{"compound": "chalcopyrite MgSiN2", "space_group": "I-42d", "system": "(110) surface, 8.2 Å film", "method": "HSE06@PBE", "EA [eV]": 2.46}
{"compound": "MgZn5O6", "space_group": "#146", "method": "MACE-MPA-0+D3(BJ) (machine-learned potential)", "G_Hill [GPa]": 39.75, "polycrystalline Young's modulus (Hill) [GPa]": 108.8, "C11 [GPa]": 197.7, "C12 [GPa]": 120.0, "C13 [GPa]": 102.4, "C33 [GPa]": 201.4}
{"compound": "InSbSeTe2", "space_group": "Imm2", "method": "LAK", "near-Fermi-level density of states (DOS, window half-width ≈ 0.4 eV) [states/eV per atom]": 0.395}
{"compound": "wurtzite InP(10-10) surface", "space_group": "#186", "system": "10.9 Å thick film", "method": "PBEsol", "remark": "doubtful: it includes the strain energy of another functional's geometry", "surface formation energy [J m-2]": 0.63, "expt.": "InP (F-43m): surface energy = 0.86 J/m² (single crystal, (110) face, indentation bend fracture)"}
{"compound": "In5AlP4As2", "space_group": "#156", "method": "r2SCAN", "computed maximum gap around the Fermi energy [eV]": 0.916, "computed E_gap (HOMO-LUMO) [eV]": 0.916}
{"compound": "SrBi3(111) surface", "space_group": "#221", "system": "14.4 Å thick film", "method": "vdW-DF-cx", "workfunction [eV]": 3.55}
{"compound": "Sn4S5Se3", "space_group": "#160", "method": "LDA", "enthalpy of formation [eV/atom]": -0.45}
{"compound": "Si4GeC3", "space_group": "#215", "system": "B at the Ge position, substituted fraction x = 1/4", "method": "PBEsol", "remark": "doubtful: it includes the strain energy of another functional's geometry", "energy of substitution [eV]": -1.97}